First-principles data

At the ωB97M(2) with measured sublimation enthalpies level, the reaction 3/4 [AlH(CH3)2]2(g) + 1/2 [RhCl3]2(g) → Rh(s) + 3/2 Al(CH3)Cl2(g) + 3/2 CH4(g) (remark: the same calculation in ωB97M-V missed its lab check) shows a reaction enthalpy at 298 K of -6.06 eV. According to ωB97M-V with measured sublimation enthalpies, the reaction Ru(cymene)(chd)(g) + 16 HCOOH(g) → Ru(s) + 32 CO(g) + 27 H2(g) (chd: 1,3-cyclohexadiene, cymene: p-cymene) (remark: this method missed its lab check) has a reaction enthalpy at 298 K of 26.00 eV. According to ωB97M(2) with measured sublimation enthalpies, the net process consuming one MoBr4(g) and 4/3 (CH3)3CNH2(g) and producing 4/3 CH3C(CH2)CH3(g), 2/3 N2(g) and 4 HBr(g) per atom of solid Mo deposited (remark: the same calculation in ωB97M-V missed its lab check) has a reaction enthalpy at 298 K of 1.71 eV. According to CCSD(T) with measured sublimation enthalpies, the reaction IrCl(CO)3(g) → Ir(s) + 1/2 Cl2(g) + 3 CO(g) has a reaction enthalpy at 298 K of 2.27 eV. At the CCSD(T) with measured sublimation enthalpies and rev-vdW-DF2's formation energy of the solid level, the gas-to-solid reaction forming one NiSi2(s) from Ni(PF3)4(g) and 6 SiH2I2(g), with 4 SiHI3(g), 4 PF3(g) and 4 H2(g) as by-products shows a reaction enthalpy at 298 K of 0.24 eV. At the ωB97M-V with measured sublimation enthalpies and rev-vdW-DF2's formation energy of the solid level, the reaction Ti(N(CH3)2)2Cl2(g) + 4 SiHCl3(g) → TiSi2(s) + 2 SiCl4(g) + 2 CH3NCH2(g) + 6 HCl(g) (remark: this method missed its lab check) shows a reaction enthalpy at 298 K of 6.37 eV. At the CCSD(T) with measured sublimation enthalpies and rev-vdW-DF2's formation energy of the solid level, the reaction Ti(N(CH3)2)4(g) + Al(CH3)3(g) + 7/2 H2(g) → TiAl(s) + 4 HN(CH3)2(g) + 3 CH4(g) shows a reaction enthalpy at 298 K of -0.67 eV. At the ωB97M(2) with measured sublimation enthalpies and rev-vdW-DF2's formation energy of the solid level, the reaction NiCp2(g) + 3 SiH2Cl2(g) → NiSi(s) + 2 SiCl2(g) + 5 C2H2(g) + 2 H2(g) + 2 HCl(g) (remark: the same calculation in ωB97M-V missed its lab check) shows a reaction enthalpy at 298 K of 12.95 eV. According to CCSD(T) with measured sublimation enthalpies and rev-vdW-DF2's formation energy of the solid, the reaction Ta((CH3)3CN)(N(CH3)2)3(g) + 2 SiH3CH3(g) → TaSi2(s) + CH3C(CH2)CH3(g) + 1/3 CH3CHCH2(g) + 3 CH3NCH2(g) + HCN(g) + 13/2 H2(g) has a reaction enthalpy at 298 K of 5.68 eV. According to ωB97M-V with measured sublimation enthalpies and rev-vdW-DF2's formation energy of the solid, the reaction Sc(Me-amd)Cp2(g) + 3 Al(CH3CH(CH2)CH3)3(g) → Al3Sc(s) + 2 CpH(g) + 3 CH3CH(CH3)CH3(g) + 6 CH3C(CH2)CH3(g) + CH3CHNCH3(g) + HCN(g) + H2(g) (Me-amd: N,N'-dimethylacetamidinate) (remark: this method missed its lab check) has a reaction enthalpy at 298 K of 6.46 eV. At the CCSD(T) with measured sublimation enthalpies and rev-vdW-DF2's formation energy of the solid level, the reaction MoCl5(g) + 9 SiH3Cl(g) → MoSi2(s) + 7 SiCl2(g) + 27/2 H2(g) shows a reaction enthalpy at 298 K of 3.56 eV. According to ωB97M-V with measured sublimation enthalpies and rev-vdW-DF2's formation energy of the solid, the reaction NbH3Cp2(g) + 2 SiHCl3(g) + 11/6 H2(g) → NbSi2(s) + CpH(g) + 5/3 CH3CCH(g) + 6 HCl(g) (remark: this method missed its lab check) has a reaction enthalpy at 298 K of 5.58 eV. At the CCSD(T) with measured sublimation enthalpies and rev-vdW-DF2's formation energy of the solid level, the reaction Ni(tmeda)Cl2(g) + 5/2 AlH(CH3)2(g) → NiAl(s) + 5/6 Al(CH3)3(g) + 2/3 AlCl3(g) + tmeda(g) + 5/2 CH4(g) (tmeda: tetramethylethylenediamine) shows a reaction enthalpy at 298 K of -4.48 eV.